First-principles data

formula, symmetry, experimental value, theory, remark, E_form [eV per atom]
Lu2Ba2O5, Ima2, -, PBEsol+D3(BJ), doubtful: it includes the strain energy of another functional's geometry, -3.42
ZnPd4La, P-6m2, -, GGA-PBEsol, -, -0.63
Bi3Ga2AlCd3Te3, Cc, -, r²SCAN+D4, -, -0.25
GaAg5As, P4/mmm, -, TPSS, -, 0.08
SbAs7O12, P1, -, rev-vdW-DF2, -, -1.29
Sb2O3, Cmcm, "Sb2O3 (phase not stated): formation enthalpy -708.8 kJ/mol, or -1.469 eV/atom (298 K)", MACE-MPA-0 (machine-learned potential), doubtful: it includes the strain energy of another functional's geometry, -1.22
Co2P, I4/mmm, "Co2P (Pnma): formation enthalpy -196 kJ/mol, or -0.677 eV/atom (298 K)", GGA-PBEsol, -, -0.66
WKCsBr6, F-43m, -, HSE, doubtful: it includes the strain energy of another functional's geometry, -1.10